Simulation summary

## Ca₅O₆Pd (space group C2/m, #12)
r²SCAN results
electron DOS effective mass: 33 m₀
CB effective density of states at 300 K: 4.8e+21 per cm³
ΔE to next CB (same spin): 0.00 eV
m_h* (DOS): 30 m₀
effective density of states at the valence band edge at 300 K: 4e+21 per cm³
spacing between the uppermost valence band and the next one of like spin: 0.00 eV

## Al₄C₄Ce (space group I4/m, #87)
r²SCAN results
E_hull: 20 meV atom⁻¹
cohesive energy E_c: 5.72 eV atom⁻¹
ρ: 4.44 g/cc

## Co₂Ge₃Se₃ (space group R-3, #148)
r²SCAN results
elastic constant C15: 0.9 GPa

## At₆K₂Ti (space group Fm-3m, #225)
r2SCAN+rVV10 results
mean atomic volume: 42 Å^3/atom